Calculated properties

Formula  Space group  Method  Result
monoclinic LiBe2PH2  P2_1/m  r2SCAN  m_h* (∥ c) 0.58 mₑ; m_h* normal to the bc plane 1.2 mₑ; hole eff. mass (b direction) 2.1 mₑ
triclinic SbICl6  P-1  r²SCAN+rVV10  m*_h (10° off [111]) 3.9 mₑ; effective mass of holes at 9° to the a-axis 14 mₑ; m*_h (16° off [11−1]) 26 mₑ
Na2Li2NiF6  P-31m  r²SCAN+U  m_h (∥ ab) 49 mₑ; m_h* (∥ c) 48 mₑ
triclinic LuSe2Br2  P-1  r²SCAN+rVV10  valence-band hole effective mass at an angle of 12° to c 2.3 mₑ; effective mass of holes at 16° to the a-axis 5.0 mₑ; m_h* (4° from b*) 36 mₑ
triclinic Na3Th(PO4)(P2O7)  P-1  r2SCAN  m*_h (15° off [110]) 4.9 mₑ; m*_h (21° off [10−1]) 8.9 mₑ; m*_h (19° off [1−11]) 22 mₑ
trigonal KPbYBr6  P-31c  r²SCAN+rVV10  m_h (∥ ab) 5.7 mₑ; m_h* (∥ c) 7.0 mₑ
Zn2OF2  Ibam  r2SCAN  m_h* (∥ c) 0.40 mₑ; hole eff. mass (b direction) 14 mₑ; m_h* along a 33 mₑ
monoclinic C10H18N2O6Zn2  P2_1/c  r²SCAN+rVV10  hole eff. mass (b direction) 1.4 mₑ; effective mass of holes at 6° to the a-axis 3.4 mₑ; m_h* (6° from c*) 9.7 mₑ
hexagonal CuCr2O4H  P-6m2  r²SCAN+U  m_h (∥ ab) 2.4 mₑ
orthorhombic K8Sb2Po  Immm  r²SCAN+rVV10  m_h* along a 1.5 mₑ; m_h* (∥ c) 8.6 mₑ; hole eff. mass (b direction) 9.0 mₑ
monoclinic SnTeS4  C2/m  r²SCAN+rVV10  hole eff. mass (b direction) 0.41 mₑ; valence-band hole effective mass at an angle of 4° to c 0.90 mₑ; hole effective mass at 4 degrees from the direction perpendicular to the bc plane 1.2 mₑ
monoclinic TlBa2LaSe4  P2/m  r²SCAN+rVV10  m_h* (15° from c*) 0.35 mₑ; hole eff. mass (b direction) 0.40 mₑ; effective mass of holes at 15° to the a-axis 1.0 mₑ
trigonal Cs2Ge4O7  P-3m1  r2SCAN  m_h (∥ ab) 4.0 mₑ; m_h* (∥ c) 35 mₑ
triclinic C12H14N2O4Zn  P-1  r²SCAN+rVV10  m*_h (15° off [110]) 3.9 mₑ; valence-band hole effective mass at an angle of 3° to c 7.5 mₑ; m*_h (17° off [1−10]) 14 mₑ
tetragonal CsI2  I4/mmm  r²SCAN+rVV10  m_h (∥ ab) 5.8 mₑ; m_h* (∥ c) 0.29 mₑ
monoclinic SrEu(OH)2I2  Cm  r2SCAN  hole eff. mass (b direction) 35 mₑ
monoclinic Fe2RuBr8  C2/m  r²SCAN+U+rVV10  m_h* (∥ c) 1.9 mₑ; hole eff. mass (b direction) 5.7 mₑ
trigonal Tl3Y(PO4)2  P-3m1  r2SCAN  m_h (∥ ab) 4.0 mₑ; m_h* (∥ c) 9.5 mₑ
monoclinic Be(BH4)2  C2/c  r²SCAN+rVV10  effective mass of holes at 15° to the a-axis 2.1 mₑ; m_h* (15° from c*) 5.4 mₑ; hole eff. mass (b direction) 5.6 mₑ
orthorhombic Sr2Y2Cu2O7  Ima2  r2SCAN  hole eff. mass (b direction) 0.38 mₑ; m_h* (∥ c) 0.43 mₑ
trigonal Bi2TeSeBr2  P3m1  r²SCAN+rVV10  m_h (∥ ab) 1.1 mₑ; m_h* (∥ c) 1.7 mₑ
Na2ZnSe2  Ibam  r2SCAN  m_h* (∥ c) 1.2 mₑ; hole eff. mass (b direction) 1.4 mₑ; m_h* along a 1.7 mₑ
monoclinic Bi2Te3  C2/m  r²SCAN+rVV10  effective mass of holes at 19° to the a-axis 0.73 mₑ; hole effective mass perpendicular to that direction 0.31 mₑ
orthorhombic C3H4N2S  Pbca  r²SCAN+rVV10  hole eff. mass (b direction) 3.2 mₑ; m_h* (∥ c) 7.5 mₑ; m_h* along a 9.4 mₑ
rhombohedral FrRb2Ag3As2  R-3m  r²SCAN+rVV10  m_h (∥ ab) 0.99 mₑ; m_h* (∥ c) 0.85 mₑ
tetragonal Rb2Au(HF2)F4  I4/mmm  r2SCAN  m_h* (∥ c) 0.45 mₑ
trigonal Y2CF2  P-3m1  r2SCAN  m_h (∥ ab) 1.8 mₑ; m_h* (∥ c) 20 mₑ
trigonal HgNpVI6  P312  r²SCAN+U+rVV10  m_h (∥ ab) 1.1 mₑ; m_h* (∥ c) 0.43 mₑ
RbTl2VCl5  Immm  r²SCAN+U+rVV10  hole eff. mass (b direction) 4.8 mₑ
TlSe-type TlInS2  I4/mcm  r²SCAN+rVV10  m_h (∥ ab) 0.43 mₑ; m_h* (∥ c) 1.9 mₑ
triclinic TlFe2AuCl8  P-1  r²SCAN+U+rVV10  m_h* (3° from b*) 5.6 mₑ; effective mass of holes at 23° to the a-axis 14 mₑ; m*_h (13° off [10−1]) 21 mₑ
K2NpS3  C2/m  r²SCAN+rVV10  effective mass of holes at 7° to the a-axis 6.2 mₑ; m_h* (7° from c*) 25 mₑ